Calculated properties

Crystal & Space group & Case & Functional & Remark & Calculated direct gap E$_g$,dir [eV] & measured \\
\hline
ordered Cd$_{0.375}$Zn$_{0.625}$S & P3m1, No. 156 & uniaxial strain ∥ [1$\bar{1}$00]: +3%, transverse dimensions constant & HSEsol & - & 2.168 & - \\
Ga2PAs & P3m1 & at 1.5 GPa & PBE & - & 0.789 & GaP0.5As0.5 (alloy, F-43m): smallest direct gap = 2.04 eV (polycrystal, 1e+17 carriers per cm³, 300 K, electroreflectance) \\
HfGeSi$_2$O$_8$ & Pmmm, No. 47 & ε_[100] = +2.4%, uniaxial & HSE06@PBE & - & 3.441 & - \\
InAl5N6 & P3m1 & - & PBEsol & - & 1.336 & - \\
ZrGe2SiO8 & C2 & - & r2SCAN & - & 5.122 & - \\
Ga$_4$TeSe$_2$S & P3m1, No. 156 & (0001) biaxial strain, ε = +3% & GW (G0W0@PBEsol) & doubtful: the gap is so narrow that the bands may be crossed or inverted & 0.178 & - \\
BaSO$_4$ (barium sulfate) & Cmcm, No. 63 & - & HSE06@PBE & - & 7.607 & - \\
Y$_2$GaInN$_4$ & I$\bar{4}$m2, No. 119 & - & PBE & - & 1.541 & - \\
AlB$_2$N$_3$ & P3m1, No. 156 & - & PBE & - & 4.951 & - \\
InGaO3 & Cm & +0.8% uniaxial strain along [001] & HSE06@PBE & - & 2.843 & unstrained InGaO3 (β-Ga2O3 type, C2/m): band gap = 3.3 eV (approximate) \\
GeSb2STe3 & - & sheet, -1.5% uniaxial strain in its plane, at right angles to a shortest lattice vector & HSE03 & - & 0.518 & - \\
rhombohedral KNbO3 & R3m & - & SCAN & - & 3.740 & - \\
Si$_2$CO$_6$ & C2, No. 5 & uniaxial strain ∥ [010]: +2.4%, transverse dimensions constant & GW (G0W0@PBE) & - & 9.380 & - \\
rock-salt PbSe & Fm-3m & +1.6% biaxial strain in the (001) plane, other dimensions held & HSE06 & - & 0.980 & unstrained PbSe (rocksalt, Fm-3m): smallest direct gap = 0.29 eV (300 K) \\
GeSi5C6 & P3m1 & - & optB88-vdW & - & 3.318 & - \\
HfZrS4 & - & sheet, +3.6% uniaxial strain along a shortest lattice vector & r2SCAN & - & 1.654 & - \\